## cubic magnesium oxide (Fm-3m), Ga atom occupying a Mg lattice site neighboring a Sc atom occupying a Mg lattice site, charge -1, spin 1/2, about C2v symmetry, nucleus: Mg with 6 O at 2.09 to 2.16 Å, 2.88 Å from the atom with the most spin, mean of 4 alike
PBEsol on HSE06 geometries results
remark: not a gapped ground state in this method
magnesium-25 quadrupole coupling constant eQV_zz/h: 2.30 MHz
local spin population from Voronoi analysis: 0.018 electrons